Computed values

r²SCAN run on TiVCrMn (110) surface (P4mm), slab thickness = 8.2 Å (remark: doubtful: the cells may be in different spin or electronic states, so their differences needn't come from the stated change) finished: extent of the slab's atomic coordinates along the surface normal = 6.296 Å, shortest interatomic distance d_min = 2.354 Å
HSE06 run on LuH2O2Cl (P21/m), (010) surface, 3.5 Å film finished: extent of the slab's atomic coordinates along the surface normal = 4.256 Å, shortest interatomic distance d_min = 0.956 Å
HSE06 run on rubidium hydrosulfide (112̄0) surface (R3m), slab thickness = 7.7 Å finished: extent of the slab's atomic coordinates along the surface normal = 6.245 Å, shortest interatomic distance d_min = 1.344 Å
GGA-PBEsol run on Fe2Rh3Cu (P-3m1), (10-10) surface, 10.8 Å film (remark: doubtful: the cell's symmetry or starting geometry may have kept it from a lower structure) finished: extent of the slab's atomic coordinates along the surface normal = 9.519 Å
r²SCAN run on delta-TiH2 (Fm-3m), (111) surface, 7.6 Å film finished: extent of the slab's atomic coordinates along the surface normal = 6.865 Å, shortest interatomic distance d_min = 1.905 Å
GGA-PBEsol run on HoOH (110) surface (F4̄3m), slab thickness = 3.7 Å finished: extent of the slab's atomic coordinates along the surface normal = 2.207 Å, shortest interatomic distance d_min = 2.102 Å
HSE06 run on Ga₃Al₂As₂Sb₃ (100) surface (I4̄m2), slab thickness = 6.3 Å (remark: doubtful: the cells may differ in a second way, such as a distortion that only some of them made, so their differences needn't come from the stated change) finished: extent of the slab's atomic coordinates along the surface normal = 4.876 Å
HSE06 run on Cs₂PtH₄ (100) surface (P4₂/mnm), slab thickness = 9.1 Å finished: extent of the slab's atomic coordinates along the surface normal = 8.239 Å, shortest interatomic distance d_min = 1.639 Å
GGA-PBEsol run on NiAg2Al4 (I4mm), (100) surface, 5.7 Å film (remark: doubtful: the cells may differ in a second way, such as a distortion that only some of them made, so their differences needn't come from the stated change) finished: extent of the slab's atomic coordinates along the surface normal = 5.253 Å
HSE06 run on RbNa₂H₃ (100) surface (Immm), slab thickness = 7.6 Å finished: extent of the slab's atomic coordinates along the surface normal = 6.117 Å, shortest interatomic distance d_min = 2.194 Å
HSE06 run on potassium hydrosulfide (112̄0) surface (R3m), slab thickness = 9.8 Å finished: extent of the slab's atomic coordinates along the surface normal = 8.606 Å, shortest interatomic distance d_min = 1.345 Å
HSE06 run on RbK2H2F (I4/mmm), (110) surface, 5.6 Å film finished: extent of the slab's atomic coordinates along the surface normal = 2.944 Å, shortest interatomic distance d_min = 2.762 Å
GGA-PBEsol run on YZrHCl (R3m), (11-20) surface, 5.3 Å film finished: extent of the slab's atomic coordinates along the surface normal = 3.981 Å, shortest interatomic distance d_min = 2.025 Å
HSE06 run on beryllium hydride (110) surface (I4̄2d), slab thickness = 8.3 Å finished: extent of the slab's atomic coordinates along the surface normal = 7.868 Å, shortest interatomic distance d_min = 1.345 Å
GGA-PBEsol run on PdFeOTe (P4/nmm), (101) surface, 3.5 Å film finished: extent of the slab's atomic coordinates along the surface normal = 3.132 Å, shortest interatomic distance d_min = 1.884 Å
r²SCAN run on Mg₄ScZn₅ (110) surface (P4/mmm), slab thickness = 9.2 Å (remark: doubtful: the cells may differ in a second way, such as a distortion that only some of them made, so their differences needn't come from the stated change) finished: extent of the slab's atomic coordinates along the surface normal = 7.430 Å